With rev-vdW-DF2//r2SCAN+rVV10, we obtain for the removal of one surface atom as AlCl3(g) on Cl-substituted hydroxylated α-Al2O3(0001), initially 15.3 bridging OH per nm², with 5.1 per nm² of them replaced by Cl (in-plane supercell area: 1.37 nm2) (remark: not checked against measurements; a rebuilt layer, which a real surface needn't reach; an upper bound) an energy required for removal at the least strongly held site found, any ligands being taken from the surface of 2.54 eV.

With RPBE//r2SCAN+rVV10, we obtain for the removal of one surface atom as TiBr(g) on Br/TiN(100) with 8.4 Br atoms nm⁻² adsorbed on the originally clean surface (in-plane supercell area: 0.71 nm2) (remark: not checked against measurements; an upper bound) an energy required for removal at the least strongly held site found, any ligands being taken from the surface of 5.24 eV.

With RPBE//r2SCAN+rVV10, we obtain for the removal of one surface atom as H2O(g) on hydroxyl-terminated anatase TiO2(001) (4.7 μ1-OH nm⁻²) after HF adsorption at 6.2 nm⁻² (in-plane supercell area: 1.28 nm2) (remark: not checked against measurements; a rebuilt layer, which a real surface needn't reach; an upper bound) an energy required for removal at the least strongly held site found, any ligands being taken from the surface of 0.40 eV.

With RPBE//r2SCAN+rVV10, we obtain for the removal of one surface atom as MoCl4(g) on initially clean Mo(100) after adsorption of 20.2 Cl atoms per nm² (in-plane supercell area: 0.79 nm2) (remark: not checked against measurements; a rebuilt layer, which a real surface needn't reach; an upper bound; its electronic state is in doubt; r2SCAN+rVV10's magnetism here may be an artefact) an energy required for removal at the least strongly held site found, any ligands being taken from the surface of -0.19 eV.

Calculations on the removal of one surface atom as GeCl2(g) on initially clean Ge(100)-p(2×2) with buckled dimers after adsorption of 4.7 HCl molecules per nm² (in-plane supercell area: 1.28 nm2) with rev-vdW-DF2//r2SCAN+rVV10 (remark: not checked against measurements; a rebuilt layer, which a real surface needn't reach; an upper bound) yield an energy required for removal at the least strongly held site found, any ligands being taken from the surface of 1.72 eV.

With HSE06//r2SCAN+rVV10, we obtain for the removal of one surface atom as GeH2(g) on Si0.5Ge0.5(100)-(2×1), with one H on each dimer atom, after adsorbing 4.9 HCl per nm² (in-plane supercell area: 1.23 nm2) (remark: not checked against measurements; a rebuilt layer, which a real surface needn't reach; an upper bound; one random arrangement of the alloy) an energy required for removal at the least strongly held site found, any ligands being taken from the surface of 3.42 eV.

With r2SCAN+rVV10, we obtain for the removal of one surface atom as Ag(g) on initially clean Ag(100) after adsorption of 9.0 Cl atoms per nm² (in-plane supercell area: 1.33 nm2) (remark: not checked against measurements; a rebuilt layer, which a real surface needn't reach; an upper bound) an energy required for removal at the least strongly held site found, any ligands being taken from the surface of 3.17 eV.

With RPBE//r2SCAN+rVV10, we obtain for the removal of one surface atom as InBr3(g) on initially bare bixbyite In2O3(111), after replacing 6.8 O per nm² by 2 Br each (1.78 nm² cell) (remark: not checked against measurements; a rebuilt layer, which a real surface needn't reach; an upper bound) an energy required for removal at the least strongly held site found, any ligands being taken from the surface of -0.17 eV.

With HSE06//r2SCAN+rVV10, we obtain for the removal of one surface atom as GaF3(g) on GaN(0001), with OH on three in four of the top Ga atoms and H2O on the rest, after replacing 8.6 OH per nm² by F (1.05 nm² cell) (remark: not checked against measurements; an upper bound; the polar slab has an unscreened field; the starting surface has a lower form) an energy required for removal at the least strongly held site found, any ligands being taken from the surface of 5.50 eV.

With RPBE//r2SCAN+rVV10, we obtain for the removal of one surface atom as H2O(g) on amorphous HfO2 with 6.7 OH per nm², after adsorbing 6.7 HCl per nm² (1.20 nm² cell) (remark: not checked against measurements; a rebuilt layer, which a real surface needn't reach; an upper bound; one patch of a glass that a learned potential made) an energy required for removal at the least strongly held site found, any ligands being taken from the surface of 0.35 eV.

Calculations on the removal of one surface atom as SiBr4(g) on partially Br-substituted Si(100)-(2×1):H (one H per dimer atom, 6.8 H nm⁻² exchanged for Br) (in-plane supercell area: 1.18 nm2) with r2SCAN+rVV10 (remark: not checked against measurements; an upper bound) yield an energy required for removal at the least strongly held site found, any ligands being taken from the surface of 6.25 eV.

Calculations on the removal of one surface atom as H2O(g) on hydroxylated bixbyite Y2O3(111), with 3.1 bridging OH per nm², after adsorbing 4.1 HF per nm² (1.94 nm² cell) with rev-vdW-DF2//r2SCAN+rVV10 (remark: not checked against measurements; an upper bound) yield an energy required for removal at the least strongly held site found, any ligands being taken from the surface of 1.29 eV.